orthorhombic-I hafnium oxide (space group Pbca, #61) / PBE (remark: doubtful: it includes the strain energy of another functional's geometry) / relative energy vs. the Pca21 polymorph: -17.91 meV per atom